{"compound": "clean W(110) surface", "system": "HfI4 adsorbed on a full inhibitor layer of butylphosphonic acid (bound by BuPO3H2 → PC4H10O3* + ½ H2; 5.4 per nm²), 1.48 nm² surface unit cell", "method": "optB88-vdW//r²SCAN+rVV10", "remark": "not checked against measurements", "molecular adsorption energy (negative if bound) [eV]": -0.79}
{"compound": "clean Cu(111) surface", "system": "MoO2Cl2 adsorbed on a full inhibitor layer of acetic acid (bound by AcOH → C2H3O2* + ½ H2; 6.7 per nm²), less one molecule per cell,, 1.48 nm² surface unit cell", "method": "rev-vdW-DF2//r²SCAN+rVV10", "remark": "not checked against measurements; it binds more strongly between the inhibitors", "molecular adsorption energy (negative if bound) [eV]": -0.51}
{"compound": "clean Mo(110) surface", "system": "HCOOH adsorbed, 1.12 nm² surface unit cell", "method": "r²SCAN+rVV10", "molecular adsorption energy (negative if bound) [eV]": -1.94}
{"compound": "amorphous SiO₂ with 4.1×10¹⁴ OH/cm²", "system": "acetylacetone (enol) adsorbed, 1.45 nm² surface unit cell", "method": "r²SCAN+rVV10", "remark": "not checked against measurements; one patch of a glass that a learned potential made; the slab has a lower form", "molecular adsorption energy (negative if bound) [eV]": -1.15}
{"compound": "TiN(100) (clean surface)", "system": "tricarbonyl(trimethylenemethane)ruthenium adsorbed on a full inhibitor layer of benzotriazole (bound by benzotriazole → C6H4N3* + ½ H2; 5.0 per nm²), less one molecule per cell,, 1.78 nm² surface unit cell", "method": "r²SCAN+rVV10", "remark": "not checked against measurements", "molecular adsorption energy (negative if bound) [eV]": -0.44}
{"compound": "β-Si₃N₄(0001) with 6.0 OH/nm² and 6.0 NH/nm²", "system": "tetrakis(dimethylamido)hafnium adsorbed, 1.50 nm² surface unit cell", "method": "ωB97M-V//r²SCAN+rVV10", "remark": "not checked against measurements; the slab has a lower form", "molecular adsorption energy (negative if bound) [eV]": -1.05}
{"compound": "amorphous Al₂O₃ with 7.2×10¹⁴ OH/cm²", "system": "MoCl5 adsorbed on a full inhibitor layer of trichloro(propyl)silane (bound by Si(nPr)Cl3 + H* → SiC3H7Cl2* + HCl; 2.7 per nm²), 1.11 nm² surface unit cell", "method": "rev-vdW-DF2//r²SCAN+rVV10", "remark": "not checked against measurements; one patch of a glass that a learned potential made; the slab has a lower form", "molecular adsorption energy (negative if bound) [eV]": -0.71}
{"compound": "OH-covered Cu₂O(100) (5.6 bridging OH per nm²), a model for native Cu oxide", "system": "butylphosphonic acid adsorbed, 1.43 nm² surface unit cell", "method": "optB88-vdW//r²SCAN+rVV10", "remark": "not checked against measurements", "molecular adsorption energy (negative if bound) [eV]": -1.58}
{"compound": "amorphous HfO2 with 6.7 OH per nm²", "system": "(cyclopentadienyl)tris(dimethylamido)hafnium adsorbed on a full inhibitor layer of aniline (bound by aniline + OH* → C6H6N* + H2O; 4.2 per nm²), 1.19 nm² cell", "method": "rev-vdW-DF2//r²SCAN+rVV10", "remark": "not checked against measurements; one patch of a glass that a learned potential made", "molecular adsorption energy (negative if bound) [eV]": -0.65}
{"compound": "clean Ru(0001) surface", "system": "H2O adsorbed on a full inhibitor layer of butylphosphonic acid (bound by BuPO3H2 → PC4H10O3* + ½ H2; 5.7 per nm²), 1.57 nm² surface unit cell", "method": "optB88-vdW//r²SCAN+rVV10", "remark": "r2SCAN+rVV10 missed its lab check on layers' densities and losses; includes a rearrangement of the surface", "molecular adsorption energy (negative if bound) [eV]": -0.57}
{"compound": "Si(110), with one H on each top Si atom", "system": "GeH4 adsorbed, 1.25 nm² cell", "method": "HSE06-D3(BJ)//r²SCAN+rVV10", "remark": "not checked against measurements", "molecular adsorption energy (negative if bound) [eV]": -0.22}
{"compound": "amorphous Ta2O5 with 4.7 OH per nm²", "system": "HfCl4 adsorbed, 1.27 nm² cell", "method": "rev-vdW-DF2//r²SCAN+rVV10", "remark": "not checked against measurements; one patch of a glass that a learned potential made; the slab has a lower form", "molecular adsorption energy (negative if bound) [eV]": -1.84}